DFT results

| compound | space group | functional | shear modulus [GPa] | Young's modulus (Y) [GPa] | Poisson ratio | mass density [g cm⁻³] | bulk modulus B [GPa] | universal anisotropy index A^U | experiment |
|---|---|---|---|---|---|---|---|---|---|
| Ba2Zn3InAl4 | P-4m2 | r²SCAN | 36.3 | 88.4 | 0.22 | 4.94 | 52.0 | 0.55 | - |
| ZrFeSb | P63mc | r²SCAN | 61.2 | 155 | 0.26 | 7.87 | 107 | 0.20 | - |
| Y2Rh3Al | R-3m | r²SCAN | 50.3 | 134 | 0.34 | 8.00 | 137 | 1.6 | - |
| Sr2Pd3In | R-3m | r²SCAN | 28.3 | 75.4 | 0.33 | 7.69 | 74.7 | 0.86 | - |
| MoPt2GeSi2 | Pmc21 | r²SCAN | 96.0 | 247 | 0.29 | 11.2 | 195 | 0.21 | - |
| C10H16O10Zn | P-1 | r2SCAN+rVV10 | 10.6 | 27.9 | 0.31 | 1.93 | 18.3 | 5.2 | - |
| MgIr6Ga5 | Cmmm | r²SCAN | 103 | 270 | 0.31 | 15.2 | 234 | 0.00 | - |
| Rb2Sc2PaS6 | C2/m | r2SCAN+rVV10 | 23.5 | 59.2 | 0.26 | 3.78 | 40.1 | 0.86 | - |
| MnIn2O5 | Pnma | r2SCAN+U | 89.2 | 232 | 0.30 | 6.65 | 190 | 0.13 | - |
| Sr6CdZr(BO3)6 | R-3 | r²SCAN | 41.5 | 105 | 0.27 | 4.45 | 75.5 | 0.44 | - |
| Zr2Au3Zn3 | R3m | r²SCAN | 23.2 | 65.8 | 0.42 | 11.6 | 135 | 6.0 | - |
| CsWO2F3 | Imma | r²SCAN | 8.3 | 22.3 | 0.34 | 5.19 | 22.1 | 4.9 | - |
| Ca8In | I4/mmm | r²SCAN | 12.7 | 31.6 | 0.24 | 2.10 | 20.7 | 2.2 | - |
| CoAl4B2O10 | P21/c | r2SCAN+U | 147 | 363 | 0.24 | 4.08 | 232 | 0.05 | - |
| C13H15NOS2 | P21 | r2SCAN+rVV10 | 4.0 | 10.4 | 0.32 | 1.44 | 9.4 | 2.4 | - |
| La3Sn4Bi | I4/mcm | r²SCAN | 26.7 | 68.9 | 0.29 | 7.49 | 55.0 | 0.12 | - |
| La5Mg4Cu4 | I4/m | r²SCAN | 13.5 | 36.9 | 0.37 | 5.39 | 46.4 | 1.0 | - |
| Zr3Te2 | I4/mmm | r2SCAN+rVV10 | 37.8 | 91.6 | 0.21 | 6.86 | 41.9 | 2.4 | - |
| AgZn6Al5 | C2/m | r²SCAN | 32.1 | 86.1 | 0.34 | 5.72 | 90.2 | 1.6 | - |
| La4AsP2Te | P2/m | r2SCAN+rVV10 | 42.6 | 107 | 0.25 | 5.77 | 72.8 | 1.1 | - |
| strontium dialuminate (SrAl4O7) | Pmn21 | r²SCAN | 34.4 | 81.6 | 0.19 | 3.20 | 43.4 | 0.41 | SrAl4O7 (β, orthorhombic, Cmme): density 4.84 g/cm³ (single crystal, X-ray density, phase prepared at high pressure) |
| Ni5(SeO3)4Br2 | P-1 | r2SCAN+U | 30.4 | 77.7 | 0.28 | 4.72 | 54.5 | 1.0 | - |
| Rb2Au3 | Immm | r²SCAN | 15.8 | 41.4 | 0.31 | 8.68 | 33.9 | 1.6 | - |
| DyIr2Si2 | I4/mmm | r²SCAN | 116 | 289 | 0.25 | 12.3 | 190 | 0.15 | - |